DFT results

Within RPBE, a neutral Sn-on-Ge antisite defect in Sn2GeSiO8 [P2] (48-atom cell, from the pure elements) (remark: doubtful: it includes the strain energy of another functional's geometry) is found to have an energy of formation of 1.4 eV.
Within r2SCAN, a neutral vacancy on the N sublattice (next to 3 Al, 2 Sc and 1 Y) in YScAlN3 [P1] (24-atom cell, from the pure elements) is found to have an energy of formation of 3.7 eV.